Formula	System	Functional	Remark	Formation energy (against CH4(g), H2O(g) and H2(g)) [eV]
HCO adsorbed on the Ir(111) surface with 1.9 preadsorbed Cp ligands per nm²	supercell area of 1.61 nm²	RPBE//rev-vdW-DF2	the same calculation in rev-vdW-DF2 missed its lab check on clean surfaces; the layer has a lower arrangement that the search missed	1.96